Simulation summary

At the r2SCAN (on a learned potential's structures, which DFT didn't relax again where its forces were small, with any size correction from that potential's own relaxations) level, LaNiAl6 (P4/mmm) (ion: Al, by: vacancy, directions: 1) shows a migration barrier for Al by vacancies along the easiest path of 0.82 eV.

At the r2SCAN (on a learned potential's structures, which DFT didn't relax again where its forces were small, with any size correction from that potential's own relaxations) level, Al5Ag7Dy (Imm2, #44) (ion: Al, by: vacancy, directions: 1) shows a migration barrier for Al by vacancies along the easiest path of 0.47 eV.